Computed values

Within r2SCAN+U and HSE06, FeMgLa$_{2}$O$_{6}$ (C2/m, No. 12) is found to have a static relative permittivity of 27.3.
Within r2SCAN, BaLa2O4 (Cmcm) is found to have a static relative permittivity of 27.8.
PdBa$_{2}$H$_{4}$ (Pnma, No. 62) was studied in r2SCAN, where its static relative permittivity equals 15.1.
When AlNdO3 (R-3c) is measured, the static permittivity is 22.3 (ceramic, at 10 GHz). Within r2SCAN, cubic perovskite AlNdO$_{3}$ is found to have a static relative permittivity of 46.1.
Cu$_{2}$SO$_{4}$ (C2/c, No. 15) was studied in r2SCAN, where its static relative permittivity equals 6.6.
Within r2SCAN and PBEsol+U, AgCrSnS3 (Cmcm) is found to have a static relative permittivity of 22.1.
Within r2SCAN, columbite-type MgV2O6 (Pbcn) is found to have a static relative permittivity of 22.3.
Within r2SCAN, Sn$_{2}$MgO$_{3}$ (Pnma, No. 62) is found to have a static relative permittivity of 16.0.